DFT results

bare Cu(111) versus methylated amorphous SiO2 (a model of SiOCH), with 2.8 Si-CH3 and 1.4 OH per nm², initial uptake of RuO4 after the inhibitor pivalic acid (100 Pa; a full layer wherever it stays), precursor at 10 Pa by transition-state theory on r2SCAN+rVV10 (no better than guessing on published processes) (remark: this method missed its lab check on sticking probabilities; first steps on ideal surfaces, not a film's selectivity; one patch of a glass that a learned potential made; the slab may have a lower form; this approach missed its lab check on selectivity; uptake on Cu(111) is rough; uptake on SiOCH may be too low) -> base-10 logarithm of the uptake rate on Cu(111) relative to SiOCH at 150 °C 13.2, base-10 logarithm of the uptake rate on Cu(111) relative to SiOCH at 250 °C 11.5, base-10 logarithm of the uptake rate on Cu(111) relative to SiOCH at 350 °C 8.9